{"formula": "tetragonal Co1 Ir1 La1 Si2", "sg": "I-4m2", "case": "Zn(Co) center, substitution level 1/5", "xc": "HSE06", "DOS within ~0.4 eV of E_F [states/eV per atom]": 0.291}
{"formula": "cubic Al1 Ti2 W1", "sg": "Fm-3m", "case": "W(Al)^{×} center, 32-atom simulation cell", "xc": "r2SCAN", "remark": "doubtful: the average over energy may be far from the value at the Fermi level itself, and can even change the other way", "DOS within ~0.4 eV of E_F [states/eV per atom]": 0.782}
{"formula": "YNb2Pd9", "sg": "P4/mmm", "case": "neutral Nb-on-Pd antisite (site 3 of 4), 24-atom cell", "xc": "HSE06", "DOS within ~0.4 eV of E_F [states/eV per atom]": 0.308}
{"formula": "orthorhombic Al3 Pd5", "sg": "Pbam", "case": "Au(Pd) center (next to 5 Al and 7 Pd), substitution level 1/20", "xc": "r²SCAN+SOC", "DOS within ~0.4 eV of E_F [states/eV per atom]": 0.332}
{"formula": "Au2AgPd7Sn2", "sg": "Cm", "xc": "MS-PBEl", "DOS within ~0.4 eV of E_F [states/eV per atom]": 0.445}
{"formula": "rhombohedral Cu5 Rh3", "sg": "R-3m", "case": "V(Rh)^{×} center, 32-atom simulation cell", "xc": "optPBE-vdW", "DOS within ~0.4 eV of E_F [states/eV per atom]": 0.867}
{"formula": "cubic Sn2 Zn1", "sg": "Fm-3m", "case": "Li(Zn) center, substitution level 1/8", "xc": "r²SCAN+SOC", "remark": "doubtful", "DOS within ~0.4 eV of E_F [states/eV per atom]": 0.307}
{"formula": "L10 NiPt", "case": "Ag(Ni) center, doped with 25% silver", "xc": "LDA", "DOS within ~0.4 eV of E_F [states/eV per atom]": 1.499, "spin polarization near the Fermi level [%]": -26.86, "total magnetization of the cell [μB]": 2.857, "maximum atom-resolved spin moment [μB]": 0.679}
{"formula": "InSnSb", "sg": "P3m1", "xc": "r2SCAN", "DOS within ~0.4 eV of E_F [states/eV per atom]": 0.367}
{"formula": "tetragonal As1 Ge2 La4", "sg": "I-42d", "case": "Ga(Ge) center, substitution level 1/8", "xc": "HSE06", "DOS within ~0.4 eV of E_F [states/eV per atom]": 0.598}
{"formula": "orthorhombic Ag1 La2 Mg4 Pt1", "sg": "Amm2", "xc": "HSE03", "DOS within ~0.4 eV of E_F [states/eV per atom]": 0.525}
{"formula": "tetragonal Ag1 Pd2 Zn1", "sg": "P4/mmm", "xc": "r²SCAN+SOC", "DOS within ~0.4 eV of E_F [states/eV per atom]": 0.239}
{"formula": "La4InGe", "sg": "P21/m", "case": "neutral La interstitial, 24-atom cell", "xc": "HSE06", "DOS within ~0.4 eV of E_F [states/eV per atom]": 0.789}
{"formula": "tetragonal Ca2 P3 Rh7 Sc1", "sg": "I-4m2", "case": "Ti(Ca) center, substitution level 1/4", "xc": "r2SCAN", "DOS within ~0.4 eV of E_F [states/eV per atom]": 0.576}
{"formula": "monoclinic Ru5 Si1", "sg": "P2/m", "xc": "PBEsol", "DOS within ~0.4 eV of E_F [states/eV per atom]": 1.035}
{"formula": "hexagonal Al6 Ca1 Pd4", "sg": "P-6m2", "case": "Ni(Pd) center (9-fold site), substitution level 1/12", "xc": "mBEEF", "DOS within ~0.4 eV of E_F [states/eV per atom]": 0.337}